DFT results

gaseous NHiPr, name: isopropylaminyl radical / ωB97M-V without VV10//ωB97X-D3(BJ) / magnitude of the dipole moment: 1.97 D
gaseous SiH(OCH3)2(CH2CH2CH3) / ωB97X-D3(BJ) / permanent electric dipole moment (μ): 0.96 D
single gas-phase pair of neutral As and Cd atoms, lowest electronic state found, positive if the Cd end is positive / scalar-relativistic r2SCAN / net electric dipole at a pair distance of 2.2 Å: 3.59 D / net electric dipole at a pair distance of 2.4 Å: 0.36 D / net electric dipole at a pair distance of 2.6 Å: 0.62 D
gaseous SbMeCl2 / PBE0-D3(BJ) / magnitude of the dipole moment: 3.07 D / E(HOMO): -7.67 eV / calculated energy difference between the LUMO and the HOMO: 6.06 eV / zero-point vibrational energy (ZPVE): 101.0 kJ mol⁻¹ / S° at T = 298 K: 353 J/(mol K) / harmonic frequency of the mode with the highest IR intensity: 353 cm⁻¹
gaseous SiCl(NH2)3, name: triaminochlorosilane / ωB97M-V without VV10//ωB97X-D3(BJ) / magnitude of the dipole moment: 2.39 D
gaseous Cu(hfac)(PF3), hfac: hexafluoroacetylacetonato / PBE0-D3(BJ) / magnitude of the dipole moment: 2.37 D / E(HOMO): -7.74 eV / calculated energy difference between the LUMO and the HOMO: 5.13 eV / zero-point vibrational energy (ZPVE): 204.6 kJ mol⁻¹ / S° at T = 298 K: 592 J/(mol K) / harmonic frequency of the mode with the highest IR intensity: 918 cm⁻¹
gaseous i-C4H10, name: isobutane / ωB97M-V without VV10//ωB97X-D3(BJ) / magnitude of the dipole moment: 0.14 D / mean static electronic polarizability volume α′: 8.01 Å^3
single gas-phase pair of neutral Rh and Au atoms, lowest electronic state found, positive if the Au end is positive / scalar-relativistic r2SCAN / net electric dipole at a pair distance of 0.9 Å: -0.98 D / net electric dipole at a pair distance of 1 Å: -0.97 D / net electric dipole at a pair distance of 1.1 Å: 1.60 D / net electric dipole at a pair distance of 1.2 Å: -0.86 D / net electric dipole at a pair distance of 1.3 Å: 0.08 D / net electric dipole at a pair distance of 1.4 Å: -0.58 D